DFT results

Ti4Re3Al (#47)
functional: r²SCAN
Fermi velocity (RMS average): 3.53 10⁵ m/s
ħω_p,a: 5.14 eV
plasma frequency along the b axis: 3.30 eV
plasma frequency along the c axis: 3.20 eV

MgAuGa (#189)
functional: r²SCAN
density ρ: 9.11 g cm⁻³
decomposition energy (negative if stable): -34 meV atom⁻¹
cohesive energy per atom: 3.11 eV/atom
total DOS at the Fermi energy: 0.27 per eV per atom

LuSnSbO6 (#149)
functional: r2SCAN's bands fitted to HSE06's (with spin-orbit coupling)
HSE06 band gap of the underlying bands, including spin–orbit coupling: 4.74 eV

Ni3O(OH)4 (#62)
functional: r2SCAN+U
formation enthalpy: -1.13 eV/atom

LaZnGa3 (112) surface (#107)
functional: r²SCAN
specific surface energy: 0.85 J m-2

Ti2Cr2C3 (#12)
functional: r²SCAN
bulk modulus: 197 GPa

Fe13Ir3 (P4/mmm), (001) surface
functional: r²SCAN
specific surface energy: 2.73 J m-2

OsIr3 (111) surface (#221)
functional: r²SCAN
work function Φ: 5.44 eV